Simulation summary

According to transition-state theory on r2SCAN+rVV10 (no better than guessing on published processes), the initial uptake of tricarbonyl(trimethylenemethane)ruthenium after the inhibitor trimethoxy(propyl)silane (100 Pa; a layer with a one-molecule gap in each cell wherever it stays) on Si(100)-(2×1), with one H on each dimer atom versus amorphous SiO2 with 4.1 OH per nm² (precursor at 10 Pa) (remark: this method missed its lab check on sticking probabilities; first steps on ideal surfaces, not a film's selectivity; one patch of a glass that a learned potential made; the reference surface relaxed to a lower form; the slab has a lower form; this approach missed its lab check on selectivity; uptake on H-terminated Si is rough) has a log10 of the uptake rate on hydrogen-terminated silicon relative to SiO$_{2}$ at 150 °C of -10.1.